When the gas-phase ion-pair formation e⁻ + Hf(OMe)4(NCMe) → Hf(OMe)4⁻ + MeCN⁺ + e⁻ (NCMe: acetonitrile) is calculated with PBE0-D3(BJ)//ωB97X-D3(BJ) (remark: not checked against measurements), the 0 K thermochemical limit for the reaction is 12.77 eV.
When the reaction HfCp(NMe2)3 → Hf(C5H5)(NMe2)2* + NMe2* (HfCp(NMe2)3 = (cyclopentadienyl)tris(dimethylamido)hafnium) at a full inhibitor layer of isopropanol (bound by iPrOH → C3H7O* + ½ H2; 3.8 per nm²) on bare ruthenium(0001) (1.57 nm² periodic slab, gas held at 10 Pa) is calculated with transition-state theory on rev-vdW-DF2//r²SCAN+rVV10 (remark: not checked against measurements; from a constrained structure, not a true saddle; the inhibitors move aside, over an unknown barrier; with estimated vibrations), the log10 of the rate constant from the adsorbed state in s⁻¹ at 250 °C is -16.7.
When CH₂C(O)CHC(CH₂)O adsorbed on the (010) surface of ScSi with mixed Sc/Si termination (lattice parameters c < a < b) is calculated with RPBE//rev-vdW-DF2 (remark: the same calculation in rev-vdW-DF2 missed its lab check), the formation energy referenced to gas-phase CH₄, H₂O and H₂ is 4.43 eV.
When the reaction N-AlCl2* + NH3 → N-AlCl(NH2)* + HCl (co-reactant's ligand exchange; following N-H* + AlCl3 → N-AlCl2* + HCl; the grafted Al is bonded to one N and two NH2 of the surface) on NH₂/H-terminated AlN(101̄0), with one NH₂ per surface Al and one H per surface N (cell cross-section 0.93 nm² parallel to the surface) is calculated with HSE06-D3(BJ)//r²SCAN+rVV10 (remark: r2SCAN+rVV10 missed its lab check on barriers; a higher saddle may lie on the way), the activation energy from the adsorbed state is 0.91 eV, the transition-state energy relative to the separated reactants is 0.39 eV, the reverse activation energy from an intermediate is 0.78 eV and the overall energy barrier including desorption (largest rise from any state to a later one) is 1.64 eV.